Simulation summary

| Formula | Space group | Case | Functional | Remark | Result |
|---|---|---|---|---|---|
| amorphous SiO2 with 4.1 OH per nm² | - | etch step (*O)Si(OH)3 + H2O(g) → *OH + Si(OH)4(g) (H2O breaking the last Si-O back bond, with a neighbouring group of the surface as the proton's relay; once the site has reacted with 2 H2O), at the Si that starts bonded to O at 1.61, O at 1.61, O at 1.63 and O at 1.65 Å, whose 1.63 Å bond breaks, 1.45 nm² cell | HSE06-D3(BJ)//r²SCAN+rVV10 with a ωB97M-V cluster correction | r2SCAN+rVV10 missed its lab check on barriers; one patch of a glass that a learned potential made; one site of one small amorphous model; the surface is metastable, as it has a lower form | E_act (adsorbed reactants → TS) 1.57 eV; relative TS energy (separated reactants = 0) 0.89 eV; reverse activation energy relative to the adsorbed products 1.12 eV; ΔE_overall (maximum of later-state minus earlier-state energy, incl. desorption) 1.57 eV |
| AlN (aluminum nitride) | - | pair made of O replacing N and O replacing N, lowest formation energy configuration for each q | DD-r²SCAN | not checked against measurements | defect relaxation volume for q = 0 5.1 Å^3; formation energy sensitivity to equibiaxial tensile strain in the (001) plane for the defect with charge 0, ∂E_form/∂ε -122 meV/%; dE_f/dε for uniaxial stress ∥ [100] (ε > 0 in tension, q = 0, min. over orientations) -133 meV/%; dE_f/dε for uniaxial stress ∥ [100] (ε > 0 in tension, q = 0, max. over orientations) 34 meV/% |
| polar Pca2₁ phase of Hf0.5Zr0.5O2 with 6.25 cat.% B and compensating vacancies on 1.56% of O sites | - | no applied stress, one quasirandom Hf15Zr15B2O63 supercell, lowest-energy route found for polarity inversion of 32 f.u., path unconstrained | r²SCAN+rVV10 | not checked against measurements | transition-state energy for polarization switching, relative to the initial polar state 69.3 meV per formula unit |
| hexagonal Ti5Si3 (pentatitanium trisilicide) | P63/mcm | Ti lattice sites left vacant at random, concentration 10% on the titanium sublattice, 6.2 per 100 sites overall | r²SCAN on PBEsol geometries | - | approximate relative contribution of titanium to the PDOS at EF 97 %; approximate relative contribution of silicon to the PDOS at EF 3 % |